Computed values

compound  symmetry  case  experimental value  functional  remark  result
wurtzite boron nitride  -  P = 4 GPa  BN (wurtzite, P63mc) at ambient pressure: bulk modulus 400 GPa (300 K)  DFT-PBEsol  -  B0 402 GPa
Al2 In1 P3  #156  in the GaAl2P3 lattice  -  DFT-PBEsol  -  calculated direct band gap 2.166 eV
HfNbN  P3m1  on the lattice of HfMoN  -  DFT-PBEsol  -  electronic density of states near the Fermi level (within about 0.2 eV) 0.262 states/eV per atom; avg. Fermi velocity vF 3.632 10⁵ m/s; direction-averaged Drude plasma frequency 2.770 eV; basal-plane Drude plasma energy ħω_p 2.675 eV; unscreened plasma frequency along c 2.951 eV; orientation-averaged ρλ product 28.88 10⁻¹⁶ Ω m²
ordered Mg0.5Zn0.5Se  #156  -  -  DFT-r2SCAN  -  formation energy per atom -1.14 eV/atom
CsCl-type MgAg  -  -  -  WC  -  electronic density of states near the Fermi level (within about 0.2 eV) 0.280 states/eV per atom; avg. Fermi velocity vF 12.71 10⁵ m/s; direction-averaged Drude plasma frequency 8.509 eV; orientation-averaged ρλ product 9.120 10⁻¹⁶ Ω m²
Ni1 Zn3  #123  -  -  PET-OMat-S (machine-learned potential)  -  mean atomic volume 13.4 Å^3/atom
Al2 Os1  #139  (110) biaxial strain, ε = +0.5%  -  HSE06@PBE  -  calculated direct band gap 1.996 eV
CaAl2Si2-type BaMg2As2  -  -  -  DFT (LDA)  -  B0 53 GPa
Be1 Li1 P1  #129  -  -  DFT (LDA)  -  formation energy per atom -0.62 eV/atom
hexagonal La2O3  P-3m1  -  -  LAK  doubtful  direction-averaged hole mass mh (harmonic mean) 2.149 m_0
fcc platinum  -  +3.6% shear deformation between [110] and [001]  unstrained Pt (Fm-3m): plasma energy 5.1 eV  rev-vdW-DF2  -  electronic density of states near the Fermi level (within about 0.2 eV) 1.802 states/eV per atom; avg. Fermi velocity vF 4.163 10⁵ m/s; direction-averaged Drude plasma frequency 8.625 eV; orientation-averaged ρλ product 3.675 10⁻¹⁶ Ω m²; strain energy per atom 4.294 meV per atom; shear stress τ 2.651 GPa
B2 cobalt monoaluminide  #221  -2% axial strain in the [001] direction  -  optB86b-vdW  -  electronic density of states near the Fermi level (within about 0.2 eV) 0.429 states/eV per atom; direction-averaged Drude plasma frequency 4.072 eV; basal-plane Drude plasma energy ħω_p 4.126 eV; unscreened plasma frequency along c 3.962 eV; orientation-averaged ρλ product 16.38 10⁻¹⁶ Ω m²; ρ0λ within the basal plane 15.39 10⁻¹⁶ Ω m²
zinc-blende BP  F-43m  -1.2% biaxial strain in the (001) plane  unstrained BP (cubic, F-43m): density 2.97 g/cm³ (theoretical density)  DFT-PBEsol  -  ρ 3.056 g/cm^3; mean distance to the closest neighbouring atom 1.946 Å; minimum distance from B to its nearest neighbors 1.946 Å; maximum distance from B to its first-shell neighbors 1.946 Å; (001) out-of-plane strain 0.567 %
gold  #225  (001) biaxial strain, ε = -2%  -  PW91  doubtful  strain energy per atom 2.449 meV per atom
Al1 B1 N1 P1  #156  -1% axial strain in the [11-20] direction  -  rSCAN  -  direction-averaged hole mass mh (harmonic mean) 0.374 m_0
rocksalt strontium monosulfide  -  -  -  DFT-PBE  -  Poisson's ratio (Voigt–Reuss–Hill average) 0.228; polycrystalline longitudinal sound velocity 5.072 km s⁻¹; shear sound speed (polycrystalline) 3.012 km s⁻¹; Debye temperature (elastic) 327.6 K